Q: What does LAK give for Sr2Pd3P3 in Immm (r2SCAN structure, axes a < b < c)?
A: The vF (Fermi-surface average) is 5.57 ×10⁵ m/s.

Task: estimate the PBEsol result for hexagonal La1 Ni1 Sb1 in P63/mmc (r²SCAN geometry).
Answer: vF (Fermi-surface average) 3.65 ×10⁵ m/s

Q: What does LAK give for rhombohedral La2 Zn17 in R-3m (r²SCAN geometry)?
A: The vF (Fermi-surface average) is 7.52 ×10⁵ m/s.

Q: What does LAK give for LaPdSb2 in P4/nmm (r2SCAN structure) (remark: without dispersion, so weakly bound layers or chains may lie too far apart)?
A: The vF (Fermi-surface average) is 5.23 ×10⁵ m/s.

Task: estimate the LAK result for orthorhombic Ni1 Ta1 Te2 in Pmna (r²SCAN geometry, cell setting with c < b < a) (remark: without dispersion, so weakly bound layers or chains may lie too far apart).
Answer: vF (Fermi-surface average) 3.23 ×10⁵ m/s

Q: What does r2SCAN give for D022 titanium trialuminide (r²SCAN geometry)?
A: The vF (Fermi-surface average) is 5.69 ×10⁵ m/s.

Task: estimate the r2SCAN+SOC result for cubic Bi3 Sr4 in I-43d (r²SCAN geometry) (remark: without dispersion, so weakly bound layers or chains may lie too far apart).
Answer: vF (Fermi-surface average) 2.85 ×10⁵ m/s

Task: estimate the LAK result for orthorhombic Al2 Ge2 Sr3 in Immm (r2SCAN-relaxed structure, a < b < c).
Answer: vF (Fermi-surface average) 4.82 ×10⁵ m/s